First-principles data

| formula | space group | case | theory | remark | average bond length change upon relaxation from the ideal cut [%] | maximum wire width measured from nucleus to nucleus [Å] |
|---|---|---|---|---|---|---|
| Cu2Al3 | P-3m1 | free-standing 0.99 nm diameter [10-10] nanowire, 38 atoms per repeat, as Al22Cu16 | r2SCAN | magnetic here, unlike the bulk, perhaps spuriously | -0.8 | 9.4 |
| OsSi | Pm-3m, no. 221 | isolated [111] nanowire with a diameter of 0.94 nm, made, 28 atoms per unit cell, composition Os14Si14 | r2SCAN | - | -1.5 | 8.5 |
| Ni2Al3 | P-3m1, no. 164 | isolated [2-1-10] nanowire with a diameter of 0.46 nm, made, 5 atoms per unit cell, composition Al3Ni2 | r2SCAN | - | -2.4 | 3.4 |